Computed values

Sr2PbO4 (P21/m) was studied in DFT (PBEsol), where its electron effective mass equals 0.48 mₑ. tetragonal LaSb₂O₄Cl (P4/mmm) was studied in DFT (PBEsol), where its electron effective mass equals 0.27 mₑ. Ga2Al3N5 (Imm2) was studied in v2-sregTM, where its electron effective mass equals 0.26 mₑ. trigonal Zn₃Cd₂SnTe₆ (P3m1) was studied in DFT (r2SCAN), where its electron effective mass equals 0.75 mₑ. Within DFT (r2SCAN), orthorhombic MgCd₂S₂Te (Imm2) is found to have an electron effective mass of 0.18 mₑ. MgSnAsP (I212121) was studied in DFT (PBEsol), where its electron effective mass equals 0.09 mₑ. Within DFT (PBEsol), tetragonal MgLiRbTe₂ (I4̄m2) is found to have an electron effective mass of 0.20 mₑ. orthorhombic MgCaH₂N₂ (Pnnm) was studied in DFT (r2SCAN), where its electron effective mass equals 0.30 mₑ. trigonal BaSrPCl (P3m1) was studied in mTASK, where its electron effective mass equals 0.93 mₑ. Within DFT (PBEsol), trigonal PbSrTeO₆ (P312) is found to have an electron effective mass of 0.41 mₑ. monoclinic PbSnTl₂Te₃ (Cm) was studied in hybrid DFT (HSE06), where its electron effective mass equals 0.17 mₑ. Within DFT (r2SCAN), tetragonal RbClF (I4/mmm) is found to have an electron effective mass of 1.78 mₑ. ZnAl2SnN4 (I-4) was studied in DFT-LDA, where its electron effective mass equals 0.22 mₑ. Within SG4, tetragonal LuNaKCsF₆ (I4̄) is found to have an electron effective mass of 0.50 mₑ. triclinic AlInCu₂TeSe₃ (P1) was studied in HLE17, where its electron effective mass equals 0.15 mₑ. rhombohedral LaRbSSe (R3m) was studied in DFT (PBEsol), where its electron effective mass equals 0.63 mₑ.